At the PET-OMAD-S (machine-learned potential) level, As4 Pd1 Pt1 (space group P2$_1$/c) shows a bulk modulus of 130 GPa.
As measured, Fe3N (P6322) has a = 2.7 Å (hexagonal, hcp iron subcell). According to GGA-PBE, epsilon-triiron nitride has an a of 4.654 Å and a c of 4.314 Å.